the reaction MoH2(EtCp)2* → MoH2(cyclo[C(CHCH3)CHCHCHCH])(EtCp)* + H* on Mo(110) precovered with 9.1 O per nm², 1.75 nm² cell; rev-vdW-DF2; C–H distance in the transition state, breaking bond: 1.55 Å; imaginary frequency of the transition state (magnitude, rigid slab): 763 cm^-1; net Bader charge of the adsorbate at the transition state: -1.05 e; ΔZPE‡ (forward): -0.08 eV
bare Ge(100), with buckled dimers (p(2×2)), C atom (bonded to 3 H and N; one of 8 alike) of intact adsorbed Zr(NMe2)4, coverage 0.78 per nm²; HSE06 ΔSCF on r2SCAN+rVV10 geometries (remark: not checked against measurements); C 1s core-level shift (CLS) vs. gas-phase Zr(NMe2)4 C bonded to 3 H and N, mean of 8 alike atoms: -0.43 eV
hydroxylated hexagonal La2O3(0001), with 10.0 OH per nm², surface O atom (bonded to H and 2 La, and to Ta of the adsorbate; donating an H bond to O; 0.1 Å below the adsorbate-free surface's top heavy atom) beside the adsorbed product of the step O-H* + O-Ta(NMe2)4* → (O)2Ta(NMe2)3* + HNMe2 (earlier: Ta(NMe2)5 binds at O-H and loses NMe2 as HNMe2), coverage 0.83 per nm²; r2SCAN ΔSCF on r2SCAN+rVV10 geometries (remark: its lab check passed, but had no case like this; one of several forms of this termination; the surface is metastable, as it has a lower form; the substrate's O line converged slowly; the product may have lower forms; a little less sure, as it converged slowly); O 1s CLS relative to the substrate component: 2.61 eV; O 1s XPS shift due to final-state effects, measured from the substrate's own peak: 1.16 eV
unsupported (111) nanosheet comprising 6 cationic layers of orthorhombic Pca21-Hf₀.₅Zr₀.₅O₂, polar axis c, Hf and Zr in alternate planes, 1×2 cell, with 2 × (OH⁻ added on the positive face and H⁺ added on the negative face), doped with 2 Y for Hf and 1 O vacancy per 91 Å² cell, dopants in the outermost cation layer at the polarization's positive face; one-shot HSE06 on r2SCAN+rVV10 orbitals and geometries (remark: the same calculation in r2SCAN+rVV10 missed its lab check; includes a lasting rearrangement of the host); ΔE_seg of Y from the middle of the slab (favorable if < 0): -1.744 eV per Y
H₃O⁺-mediated hydrolysis of the Si–C bond of the SiC or SiCO model cluster Si(OH)₃-CH₂Si(OH)₃ in water, 3 further explicit waters, etchant at 1 mol/L, dissociative path; ωB97M-V/SMD//B3LYP-D4 (remark: this method missed its lab check; probably too high, as the hydronium must stay beside the bond); electronic energy of the reactant complex relative to the isolated reactants: -52.2 kJ mol⁻¹; E(TS1) − E(separated reactants), H transfer: 98.1 kJ mol⁻¹; electronic energy of the first intermediate relative to the separated reactants (with the bond whole): 59.3 kJ/mol; electronic energy of TS2 (Si-C bond cleavage and H transfer) relative to the separated reactants: 96.6 kJ mol⁻¹; electronic energy of the second intermediate relative to the separated reactants (with the bond broken and nothing in its place): 87.4 kJ/mol; product complex (PC) electronic energy relative to infinitely separated reactants: -126.7 kJ mol⁻¹
N vacancy decorated with 2 F atoms in the interfacial region of HfO₂ on GaN(0001), 1.5 Å into the GaN from interface 1, the Ga face, (0001), of GaN against HfO2; HSE06 (remark: one site in one model); M_tot (spin) for charge state +1: 0.00 μ_B
Zr atom inserted into amorphous ZrB₂, relaxed from the largest voids, mean over sites; r2SCAN (remark: this method missed its lab check; a learned potential made the glass; the glass settled further at some sites; single hops understate the barrier to diffusion); minimum migration energy for one hop: 2.50 eV; solution energy at the easiest hop's saddle against bulk Zr: 3.07 eV
WSi2 (I4/mmm), Fe migration by the interstitial mechanism; r2SCAN; Q_Bader(Fe), lowest-energy state: -2.12 e; Fe magnetic moment in the lowest-energy configuration: 0.98 μ_B; defect relaxation volume in the ground state: 17.7 Å³; closest Fe-Si contact in the lowest-energy structure: 2.05 Å; closest Fe-W contact in the lowest-energy structure: 2.59 Å
α-aluminum(III) oxide (No. 167), C_Al-F_O pair, charge +3, spin 1/2, about C1 symmetry, nucleus: Al with 5 O at 1.81 to 2.00 Å, 2.0 Å from the atom with the most spin; DD-PBE0 on HSE06 geometries (remark: the isotropic part lacks core polarization); isotropic ²⁷Al HFCC: -12.8 MHz; ²⁷Al anisotropic hyperfine constant b (A∥ = a + 2b): 1.01 MHz
cyclo[CH₂CHCHCHCHCH]* → C₆H₆* + H* on Pt(111); optB88-vdW//rev-vdW-DF2 (remark: not checked against measurements); ΔE_rxn (species adsorbed separately): -0.26 eV
Cl-doped MgZnO₂ (Pmc2₁) with 1.56% of the O sites replaced by Cl (6.6×10²⁰ cm⁻³), ordered alloy, periodic array of neutral dopants, site beside 2 Mg and 2 Zn, at the undoped r2SCAN lattice, site symmetry m, no spin-orbit coupling; r2SCAN (remark: not checked against measurements; another form is close in energy, and other methods may prefer it); number of delocalised electrons contributed per dopant: 1
zincblende zinc monosulfide (No. 216), Pb_Zn; DD-RSH-CAM; 0–0 transition energy for electron capture starting from charge state +1: 2.39 eV; relaxation energy E_rel (electron capture, initial charge +1): 0.50 eV; average phonon energy for electron capture in charge state +1: 37 meV; Huang–Rhys factor S (lower bound, electron capture, q = +1): 13.5; classical barrier height Eb for radiationless electron capture at defect charge +1: 1.79 eV; peak photon energy emitted if electron capture by the +1 charge state is radiative: 1.89 eV